DFT results

adsorbed-state conversion of Ti(NH$_3$)Cl$_3$ into Ti(HCl)(NH$_2$)Cl$_2$ on (100)-oriented TiN with nitrogen/titanium surface termination by rev-vdW-DF2 (remark: further bonds break past the saddle) => r(N···H) of the scissile bond in the transition structure 1.61 Å, transition-state Cl–H distance for the bond being formed 1.41 Å, magnitude of the TS imaginary frequency with the slab atoms held fixed 141 cm^-1, net atomic Bader charges summed over the adsorbate in the transition state -0.35 e, ZPVE correction to the forward barrier height -0.17 eV
surface reaction Ta(CH$_3$O)$_2$(NH)(ads) → Ta(CH$_3$OH)(CH$_3$O)N(ads) on N-terminated ε-TaN(10-11) by rev-vdW-DF2 => r(N···H) of the scissile bond in the transition structure 1.40 Å, transition-state O–H distance for the bond being formed 1.17 Å, magnitude of the TS imaginary frequency with the slab atoms held fixed 998 cm^-1, net atomic Bader charges summed over the adsorbate in the transition state -0.23 e, ZPVE correction to the forward barrier height -0.10 eV
surface reaction NH$_2$NH_ads → NHNH_ads + H_ads on single-crystal Mo(110) by rev-vdW-DF2 => r(N···H) of the scissile bond in the transition structure 1.45 Å, magnitude of the TS imaginary frequency with the slab atoms held fixed 1213 cm^-1, net atomic Bader charges summed over the adsorbate in the transition state -0.83 e, ZPVE correction to the forward barrier height -0.23 eV
dissociation of adsorbed MoO$_2$(NH$_2$)Br into adsorbed MoO$_2$(NH)Br and H on Mo/N-terminated β-Mo$_2$N(001) by rev-vdW-DF2 => r(N···H) of the scissile bond in the transition structure 1.49 Å, magnitude of the TS imaginary frequency with the slab atoms held fixed 1340 cm^-1, net atomic Bader charges summed over the adsorbate in the transition state -1.72 e, ZPVE correction to the forward barrier height -0.21 eV
hydrogenation of the surface acac ligand to Hacac* by N$_2$H$_4$*, leaving NH$_2$NH*, on Ir(111), Hacac: acetylacetone (enol), acac: acetylacetonate by rev-vdW-DF2 => r(N···H) of the scissile bond in the transition structure 1.27 Å, transition-state O–H distance for the bond being formed 1.28 Å, magnitude of the TS imaginary frequency with the slab atoms held fixed 1075 cm^-1, net atomic Bader charges summed over the adsorbate in the transition state -0.51 e, ZPVE correction to the forward barrier height -0.13 eV